DFT results

Crystal  Space group  Method  Compression modulus [GPa]  lab value
YPbPS  P4/mmm, No. 123  PET-OMAD-S (machine-learned potential)  73  -
cubic BaTiO3  Pm-3m  DFT (PBEsol)  177  bulk modulus = 200 GPa (cubic perovskite)
BeCdSn2P4  I-4, No. 82  r2SCAN+D3(BJ)  74  -
Fe5CoPt2Ni2  Pmm2  PET-OMat-S (machine-learned potential)  130  -
Al4Sb3As  P-43m  DFT (PBE)  53  -
Al4CoRu3  Im-3m  DFT (PBE)  197  -
FeCoSi4  R-3m, No. 166  MACE-MPA-0 (machine-learned potential)  163  -
KNaSb2O6  R3, No. 146  DFT (PBEsol)  59  -